DFT results

| Formula | System | Functional | Remark | Result |
|---|---|---|---|---|
| unsupported 2-cation-layer (010) slab cleaved from ferroelectric o-HfO2 (Pca21) | polar direction c, at the film's own equilibrium in-plane lattice, areas of the bulk-truncated cell, no surface passivation | HSE06 on r2SCAN+rVV10 geometries | not checked against measurements; the film left that phase as it relaxed, and what it became depends on the search; the k-mesh can miss a band edge | two-surface average ionization energy (IE) 8.41 eV; electron affinity E_vac − EC (avg. of both sides) 3.71 eV; calculated Eg (counting any surface states) 4.69 eV |
| unsupported 6-cation-layer (001) slab cleaved from ferroelectric o-Hf0.5Zr0.5O2 (Pca21) | polar along c, Hf and Zr ordered in alternate layers, positive face carrying 1 extra NH2⁻ and negative face 1 extra H⁺ per 26 Å² | HSE06 on r2SCAN+rVV10 geometries | this method missed its lab check; sensitive to the arrangement of H; the k-mesh can miss a band edge | ionisation energy from the bulk band edge (polarisation's positive face) 6.22 eV; ionisation energy from the bulk band edge (polarisation's negative face) 7.44 eV |
| self-supporting (100)-cut sheet of tetragonal anatase (I41/amd) TiO2 made up of 9 layers of cations | before adsorption | one-shot HSE06 on r2SCAN+rVV10 orbitals and geometries | not checked against measurements; the k-mesh can miss a band edge | two-surface average ionization energy (IE) 8.07 eV |
| free-standing (001) slab of tetragonal (P42/nmc) ZrO2 with 6 cation layers | HF adsorbed on both surfaces at 2 per 26 Å² each, indexed to lattice parameters 3.6, 3.6 and 5.2 Å | HSE06 on r2SCAN+rVV10 geometries | this method missed its lab check; it may have no barrier to the lower form; sensitive to the arrangement of H; only metastable; the k-mesh can miss a band edge | ionisation energy I from bulk Ev (mean of top and bottom faces) 8.84 eV |
| free-standing wz-ZnO(0001) (bulk space group P6_3mc, thickness of 2 cation layers) | bare, faces named by its polarization as cut | one-shot HSE06 on r2SCAN+rVV10 orbitals and geometries | not checked against measurements; the film left that phase as it relaxed, and what it became depends on the search; the k-mesh can miss a band edge | surface ionization energy at the positive end of the polarization 6.43 eV; IP on the negative side of the polarization 6.45 eV; Eea (positively polarised face) 3.13 eV; electron affinity (negative polarization face) 3.14 eV; calculated Eg (counting any surface states) 3.30 eV |